First-principles data

BEEF-vdW on rev-vdW-DF2 geometries run on bare Ni(111) surface, ordered monolayer of the thiol C11H25NS (R-SH → RS* + ½ H2, R = 11-aminoundecyl), 3.85 molecules/nm², 1 per cell (remark: not checked against measurements; uncertain by about 0.2 μB) finished: change in the ferromagnetic slab's spin moment on coating = -0.3 μB per molecule